Calculated properties

Compound, Space group, Functional, Unsigned quadrupole coupling constant (QCC) of O [MHz], Highest zero-field quadrupole resonance frequency of the O nuclei [MHz]
CdSbAsO6, P-31c, r2SCAN, 7.16, 2.01